Simulation summary

Crystal & Space group & Functional & Result \\
\hline
PbPO$_{2}$Br & I4mm, #107 & r²SCAN & CBM effective mass 0.60 m_e \\
Nb$_{2}$TiMo & Cmm2, #35 & rev-vdW-DF2 & DOS near E$_{F}$ (about ±0.2 eV) 1.295 states/eV per atom; mean Fermi velocity ⟨v$_{F}$⟩ 3.448 10⁵ m/s \\